DFT results

Calculations on the gas-phase ligand exchange Si(CH3)3(N(CH3)2) + SiCl(CH3)3 → SiCl(CH3)2(N(CH3)2) + Si(CH3)4 with ωB97X-D3(BJ) yield a S(TS) − ΣS(isolated starting reactants) at 298 K and 1 bar for step 2 of 2 on the singlet path of -185.7 J/(mol K) and a ΔZPE‡ relative to separated reactants (singlet path, step 2 of 2) of 5.1 kJ mol⁻¹.
With ωB97X-D3(BJ), we obtain for the gas-phase ligand exchange Ir(cod)Cp + AlH3 → IrH(cod) + AlH2Cp (cod: 1,5-cyclooctadiene) a S(TS) − ΣS(isolated starting reactants) at 298 K and 1 bar for step 1 of 2 on the singlet path of -164.9 J/(mol K) and a ΔZPE‡ relative to separated reactants (singlet path, step 1 of 2) of 6.4 kJ mol⁻¹.
Calculations on the gas-phase silylation Ir(hfac)(CO)2 + Si2H6 → Ir(SiH3)(CO)2 + SiH3OC(CF3)(CHC(CF3)(O)) (hfac: hexafluoroacetylacetonate) with ωB97X-D3(BJ) yield a S(TS) − ΣS(isolated starting reactants) at 298 K and 1 bar for step 1 of 2 on the singlet path of -169.9 J/(mol K) and a ΔZPE‡ relative to separated reactants (singlet path, step 1 of 2) of 4.2 kJ mol⁻¹.
With ωB97X-D3(BJ), we obtain for the gas-phase ligand exchange Mo(CH2CHCH2)Cp(CO)2 + TiCl4 → MoCpCl(CO)2 + Ti(CH2CHCH2)Cl3 a S(TS) − ΣS(isolated starting reactants) at 298 K and 1 bar for step 2 of 2 on the singlet path of -165.5 J/(mol K) and a ΔZPE‡ relative to separated reactants (singlet path, step 2 of 2) of -3.2 kJ mol⁻¹.
With ωB97X-D3(BJ), we obtain for the gas-phase reaction Hf(CH3O)(MeCp)2(CH3) + SiH(NH2)3 → HfH(MeCp)2(CH3) + Si(NH2)3(OCH3) (second reactant: a molecular model of a hydride on nitride; surface modeled: silicon nitride) a TS entropy at 298 K and 1 bar relative to the separated reactants, singlet path of -210.1 J/(mol K) and a zero-point vibrational energy contribution to the TS enthalpy relative to the separated reactants, singlet path of 8.9 kJ mol⁻¹.
With ωB97X-D3(BJ), we obtain for the gas-phase protolysis NbH3Cp2 + HI → NbH3CpI + CpH a S(TS) − ΣS(isolated starting reactants) at 298 K and 1 bar for step 2 of 2 on the singlet path of -133.7 J/(mol K) and a ΔZPE‡ relative to separated reactants (singlet path, step 2 of 2) of 12.5 kJ mol⁻¹.
With ωB97X-D3(BJ), we obtain for the gas-phase protolysis RuCl2(CO)3 + N2H4 → Ru(NH2NH)Cl(CO)3 + HCl a S(TS) − ΣS(isolated starting reactants) at 298 K and 1 bar for step 1 of 2 on the singlet path of -173.9 J/(mol K) and a ΔZPE‡ relative to separated reactants (singlet path, step 1 of 2) of 6.9 kJ mol⁻¹.
With ωB97X-D3(BJ), we obtain for the gas-phase ligand exchange Co(EtCp)2 + AlH3 → CoH(EtCp) + AlH2(EtCp) a transition-state entropy at 298 K and 1 bar (relative to the separated reactants, quartet path, step 1 of 2) of -139.4 J/(mol K) and a zero-point contribution to the transition-state enthalpy (relative to the separated reactants, quartet path, step 1 of 2) of 6.0 kJ/mol.
With ωB97X-D3(BJ), we obtain for the gas-phase ligand-exchange reaction RhCl(CO)2 + GeH4 → RhH(CO)2 + GeH3Cl a S(TS) − ΣS(isolated starting reactants) at 298 K and 1 bar for step 2 of 2 on the singlet path of -146.4 J/(mol K) and a ΔZPE‡ relative to separated reactants (singlet path, step 2 of 2) of 3.2 kJ mol⁻¹.
Calculations on the gas-phase silylation Mo(CH2CHCH2)Cp(CO)2 + SiHCl3 → Mo(SiCl3)Cp(CO)2 + CH3CHCH2 with ωB97X-D3(BJ) yield a TS entropy at 298 K and 1 bar relative to the separated reactants, singlet path of -168.8 J/(mol K) and a zero-point vibrational energy contribution to the TS enthalpy relative to the separated reactants, singlet path of -4.1 kJ mol⁻¹.